First-principles data

Calculations on Ag2AuIn(11-20) in P-3m1 (film thickness 9.1 Å) with DFT-r2SCAN yield a theoretical energy band gap of 0.00 eV.